First-principles data

1. (0001) face of beta-Si3N4 bearing 6.0 NH2 and 6.0 NH species per square nanometre, surface N atom (bonded to 2 Si, and to Si of the adsorbate; 1.4 Å below the adsorbate-free surface's top heavy atom) beside the adsorbed product of the step N-H* + N-SiH3* → (N)2SiH2* + H2 (earlier: SiH3(NiPr2) binds at N-H and loses NiPr2 as HNiPr2), coverage 0.67 × 10¹⁴ cm⁻²: PBEsol ΔSCF on r2SCAN+rVV10 geometries (remark: its lab check passed, but had no case like this; the product may have lower forms) N 1s BE (vs. E_vac of the adsorbate-free surface, one-point calibration to experiment) 400.94 eV, ΔBE(N 1s) vs. the substrate peak 0.38 eV
2. acetic acid adsorbed on bare Cu(100), coverage 0.99 per nm², intact: r2SCAN+rVV10 shortest bond length between an O atom of the adsorbate and an Cu atom of the surface 2.06 Å, maximum adsorption-induced C–O bond length change -0.037 Å, maximum adsorption-induced O–H bond length change 0.025 Å, largest change in C-C bond length on adsorption -0.006 Å
3. single H substituting for one O in amorphous In–Ga oxide of composition In:Ga = 1:1, In–H–In bridge in charge state -1, bonds of 1.75 and 1.93 Å, min. H···O separation 2.33 Å: DFT (r2SCAN) (remark: a learned potential made the glass; this method's wavenumbers just missed their lab check) largest harmonic wavenumber of the hydrogen vibrations 1883 1/cm, Bader charge of H -0.43 e
4. antipolar orthorhombic (Pbca) Hf0.5Zr0.5O2 with Te on 3.12% of the cation sites, stress-free, one quasi-random Zr16Hf15TeO64 cell: HSE06 on r2SCAN+rVV10 geometries (remark: not checked against measurements) calculated band gap E_g (counting any defect levels) 4.35 eV
5. the reaction CH3CH2CH* → CH3CH2C* + H* on Rh(111): harmonic transition-state theory on optB88-vdW//rev-vdW-DF2 (remark: the same calculation in rev-vdW-DF2 missed its lab check on barriers) log10 k_fwd (s⁻¹) at 200 °C 12.9, log10 k_fwd (s⁻¹) at 300 °C 13.0, log10 k_fwd (s⁻¹) at 400 °C 13.0, log10(k_rev/s⁻¹) at 300 °C, per site at unit coverages 6.1
6. reaction Ni(CH2CHCH2)(Cp)* → Ni(Cp)* + CH2CHCH2* on Ni/Si-terminated NiSi(111) precovered with 2.6 Si per nm², lateral cell area: 1.16 nm²: harmonic transition-state theory on optB88-vdW//rev-vdW-DF2 (remark: the same calculation in rev-vdW-DF2 missed its lab check on clean surfaces' barriers; may be too fast, as any rise to the separated fragments isn't counted) log10 k_fwd (s⁻¹) at 200 °C 10.1, log10 k_fwd (s⁻¹) at 300 °C 10.7, log10 k_fwd (s⁻¹) at 400 °C 11.1, log10 of the probability of reaction per surface impingement from the gas at 300 °C 0.0
7. clean W(110), reaction HfCl4 → HfCl3* + Cl* at a full inhibitor layer of ethanethiol (bound by EtSH → C2H5S* + ½ H2; 6.1 per nm²), slab cell with a surface area of 1.48 nm²: rev-vdW-DF2//r2SCAN+rVV10 (remark: not checked against measurements; a product has no bond to the surface, and might desorb; other bonds change too; the inhibitors move aside, over an unknown barrier) ΔE_r for forming the adsorbed products from the non-interacting reactants -0.86 eV
8. a Ge vacancy near the interface of pseudomorphic Si0.75Ge0.25 on Si(001), 0.7 Å into the Si0.75Ge0.25 from interface 1, at a site bonded to 4 Si: hybrid DFT (HSE06) (remark: one site in one model; one charge is only metastable; a nearby site is lower; a lower state of another sort isn't counted; this method missed its lab check) E(+1/0) − E_V, with E_V of Si 0.09 eV, separation of the Si conduction-band bottom from the +1/0 charge-state transition level, E_CBM − ε 1.04 eV
9. KCu4Se3 (space group P4/mmm), r2SCAN structure: r2SCAN with spin–orbit coupling + Boltzmann transport with a constant mean free path (remark: the same calculation in r2SCAN missed its lab check; so anisotropic that a polycrystal's value can lie far from the mean) ordinary low-field Hall coefficient R_H for B ∥ a at 295 K (negative for electrons) 12.4 ×10⁻¹⁰ m³/C, R_H (ordinary, B → 0, B ∥ c, T = 295 K, negative if electron-like) 5.97 ×10⁻¹⁰ m³/C, direction-averaged initial slope dρ_H/dB of the ordinary Hall resistivity at 295 K (negative if electron-like) 10.3 ×10⁻¹⁰ m³/C
10. gas-phase reaction Ti(NEt2)4 → Ti(NHEt)(NEt2)3 + C2H4: transition-state theory on ωB97M-V//PBE0-D3(BJ) (remark: not checked against measurements) log10[k∞(200 °C)/s⁻¹] -16.3, log10[k∞(300 °C)/s⁻¹] -11.1, log10[k∞(400 °C)/s⁻¹] -7.5
11. Ta(NH3)Br3(ads) → Ta(NH2)Br3(ads) + H(ads) on ε-TaN(10-11) (N termination): r2SCAN+rVV10//rev-vdW-DF2 (remark: this method puts whole depositions too far uphill) surface reaction energy ΔE, each adsorbate in its own cell -1.21 eV
12. amorphous In-Ga-Zn oxide (In:Ga:Zn = 2:1:2), O atom (bonded to 2 In and 2 Zn; 3.43 Å from the defect) at interstitial H (charge +1; as a hydroxyl; nearest metals Zn at 2.4 Å, Zn at 2.5 Å, In at 2.8 Å, Ga at 3.0 Å and In at 3.1 Å): DFT (r2SCAN) (remark: such values missed their lab check; a learned potential made the glass) ¹⁷O quadrupolar coupling constant C_Q 2.81 MHz, quadrupole asymmetry parameter η 0.39
13. clean Ru(0001), reaction [C2H2N3]H* + HfCl4 → [C2H2N3]HfCl3* + HCl at a full inhibitor layer of 1,2,4-triazole (bound by triazole → C2H3N3*; 3.8 per nm²), slab cell with a surface area of 1.57 nm²: r2SCAN+rVV10 (remark: not checked against measurements; from a constrained structure, not a true saddle; the true top may be higher) apparent activation energy relative to the separated reactants -0.96 eV, activation energy E_a referenced to the adsorbed state 1.71 eV
14. YAl3N4 (space group Cm), interstitial F, an ordered alloy: G0W0@r2SCAN + r2SCAN relaxation energies (remark: a lower state may be missing; the guest may have taken a host atom's site; the host's gap may be too narrow; not converged with the cell's size; not checked against measurements) trap level E_t − E_v (1+/2+) 0.78 eV, trap level E_t − E_v (1−/1+) 1.73 eV
15. clean Ir(111), Cl atom (bonded to Mo) of intact adsorbed MoCl5, coverage 0.98 × 10¹⁴ cm⁻²: r2SCAN ΔSCF on r2SCAN+rVV10 geometries (remark: its lab check passed, but had no case like this; may be in another magnetic state; a charge-transfer final state, so the main line may lie higher) Fermi-referenced Cl 2p3/2 XPS binding energy calibrated to a single measured peak 197.01 eV
16. MeNH2 adsorbed on fluorinated monoclinic HfO2(-111), with 18.3 F per nm², non-dissociative adsorption, θ = 0.76 nm⁻²: rev-vdW-DF2//r2SCAN+rVV10 (remark: not checked against measurements; the surface is metastable, as it has a lower form; a bond of the surface opens) E_ads (negative for stable adsorption) -1.42 eV
17. non-crystalline In-Ga oxide of metal composition In:Ga = 1:2, In atom (neighbours O at 2.07, 2.10, 2.11, 2.20 and 2.30 Å; nearest metal Ga at 3.10 Å; 2.27 Å from the defect) at an O vacancy (charge +1; the missing O was bonded to 1 In and 2 Ga; nearest metals Ga at 1.8 Å, Ga at 2.0 Å, In at 2.3 Å, In at 3.3 Å and Ga at 3.5 Å): DFT (r2SCAN) (remark: a learned potential made the glass; it may ionize in a larger cell; this form is never the stable one in HSE06) N_s↑ − N_s↓ in the atom's PAW sphere 0.007 electrons, n_p↑ − n_p↓ within the atomic PAW sphere 0.004 electrons, d component of the site-projected spin magnetisation (PAW sphere) 0.002 electrons
18. conversion of surface-bound MoO2I2 and BH2 into surface-bound MoO2I and BH2I on Mo(321): harmonic transition-state theory on RPBE//rev-vdW-DF2 (remark: only an estimate, as no saddle converged) log10 of the forward rate coefficient in s⁻¹ per surface site at 200 °C, for unit coverages of the reactants -2.7, log10 of the forward rate coefficient in s⁻¹ per surface site at 300 °C, for unit coverages of the reactants -0.2, log10 of the forward rate coefficient in s⁻¹ per surface site at 400 °C, for unit coverages of the reactants 1.6, log10(k_rev/s⁻¹) at 300 °C, per site at unit coverages 10.9
19. Sn-doped InGaZnO4 (R3m, 25% of In sites substituted, 3.1×10²¹ cm⁻³), periodically doped crystal, Ga and Zn segregated by layer, neutral dopants, cell held at the pristine r2SCAN size and shape, no spin-orbit interaction: HSE06 on r2SCAN geometries (remark: not checked against measurements) host-core-aligned shift of the valence band maximum (VBM) with doping 0.006 eV, unfolded weight at the valence band edge E_v 100 %, VBM weight on Sn 0.1 %, CBM shift upon doping, with host-core alignment -0.544 eV, band-unfolding weight of the CBM state 96 %, percentage contribution of tin to the conduction band minimum (CBM) 9.9 %
20. short-circuited TiN(111)/Hf0.5Zr0.5O2(001)/TiN(111) capacitor with a polar Pca2_1 film and Ti-terminated electrodes, 8 cation planes thick, ordered alloy, rock-salt TiN strained to fit the film, abrupt single-domain model, polarization counted from cubic fluorite, with 1 O added for each outermost cation at its top interface: TASK on r2SCAN+rVV10 geometries (remark: not checked against measurements; a band edge is near the Fermi level in r2SCAN+rVV10, so carriers may spill into the film) change in mean electron barrier of both interfaces on polarization reversal (P_up − P_down) -0.47 eV
21. gas-phase reaction AlCl3(CO) → AlCl3 + CO: a collision-limit estimate on ωB97M(2)//PBE0-D3(BJ) (remark: not checked against measurements) log10(k∞,max/s⁻¹) at 200 °C 11.8, log10(k∞,max/s⁻¹) at 300 °C 12.7
22. GaMe3 adsorbed on hydroxylated anatase TiO2(001), with 4.7 terminal OH per nm², non-dissociative adsorption, θ = 0.78 nm⁻²: HSE06-D3//r2SCAN+rVV10 (remark: not checked against measurements; the real surface's reconstruction is left out) E_ads (negative for stable adsorption) -1.01 eV
23. m-zirconia, S on the O site, O sublattice position coordinated by 3 Zr atoms, mean separation 2.09 Å, total spin magnetization 0 μB (charge state +4), 1 μB (charge state +3): DD-r2SCAN (remark: it has rearranged away from the named sites; one charge is never the lowest (negative U); a lower electronic state was found; one vibration describes it poorly; the carrier moves to other atoms on the way, and a lower barrier may exist; such barriers missed their lab check, and real ones can be far lower) classical thermal barrier for electron capture from the 1D configuration-coordinate model, starting charge state +4 1.70 eV, Marcus barrier height for electron trapping at the defect with charge +4 0.13 eV
24. porous organosilica glass (SiCOH) with Me/Si = 2/3 (simulation cell: Si27C18O45H54), reaction Si-CH3 + NH3 → Si-NH2 + CH4 of one molecule with one Si-CH3 bond, one typical bond, r = 1.83 Å, θ(Si–C–X) = 110°/110°/112°, nearest neighbors of attacked Si: 3 O and 1 C, of leaving C: 3 H and 1 Si: PBE0-D3(BJ) on r2SCAN+rVV10 geometries (remark: barely checked against measurements; the glass is a bond-switching model; probably about 0.2 eV too low, to judge by coupled cluster on molecules) TS energy (relative to the isolated molecule and bare glass) 2.09 eV, barrier height from the molecule's lowest-energy configuration adjacent to the bond 2.44 eV